According to DFT (r2SCAN), CeCo2Ge2 (cerium cobalt germanide) (I4/mmm, No. 139) has a magnetization M of 0.20 μB per atom.

At the r2SCAN+rVV10 level, PbHg7Cd24Se32 (lead mercury cadmium selenide) (P-43m, No. 215) shows a magnetization M of 0.00 μB per atom.

At the r2SCAN+rVV10 level, Hg2SeS (P-4m2) shows a magnetization M of 0.00 μB per atom.

At the DFT (r2SCAN) level, BaCaO2 (Pnma) shows a magnetization M of 0.00 μB per atom.

According to DFT (r2SCAN), TaPd2Cu intermetallic (Pmmn, No. 59) has a magnetization M of 0.00 μB per atom.

At the DFT (r2SCAN) level, C16NiO48Ti7 (P-1, No. 2) shows a magnetization M of 0.00 μB per atom.

At the DFT (r2SCAN) level, ScFePd6 intermetallic (Fm-3m, No. 225) shows a magnetization M of 0.53 μB per atom.

According to DFT (r2SCAN), GeSeS (P21/c) has a magnetization M of 0.00 μB per atom.

At the DFT (r2SCAN) level, MnGaSi (manganese gallium silicide) (I4mm, No. 107) shows a magnetization M of 0.00 μB per atom.

At the optB86b-vdW level, hexagonal yttrium oxysulphide shows a magnetization M of 0.00 μB per atom.

According to DFT (r2SCAN), Mn13Fe2 (C2/m) (remark: the magnetic order is undecided) has a magnetization M of 0.00 μB per atom.

At the DFT (r2SCAN) level, SrTb2O4 (Pnma) (remark: 4f moments left out) shows a magnetization M of 0.00 μB per atom.

At the DFT (r2SCAN) level, Sc3Cu4Ge4 (scandium copper germanide) (Immm, No. 71) shows a magnetization M of 0.00 μB per atom.

According to DFT (r2SCAN), Ru3PdAl4 intermetallic (Pmmm, No. 47) has a magnetization M of 0.00 μB per atom.

At the DFT (r2SCAN) level, TaV2C (tantalum vanadium carbide) (P-3m1, No. 164) shows a magnetization M of 0.00 μB per atom.

At the r2SCAN+U level, CrO (chromium(II) oxide) (Pmmn, No. 59) shows a magnetization M of 0.00 μB per atom.